Computed values

Compound & Space group & Case & Functional & Remark & Result & measured \\
\hline
beta-indium triiodide & - & +3% equibiaxial strain in (001) & r²SCAN+D3(BJ) & - & cell length a 10.16 Å; cell length b 6.305 Å; length of lattice vector c 11.87 Å; crystal density 4.539 g/cm³; mean nearest-neighbour distance 2.719 Å; minimum first-shell coordination distance d_min of In 2.670 Å & unstrained InI3 (monoclinic, P21/c): density 4.69 g/cm³ (298 K) \\
orthorhombic AlBN₂ & Pmc2₁ & uniaxially strained by +3% along [100] & LDA & doubtful & effective mass of electrons 0.69 m_e & - \\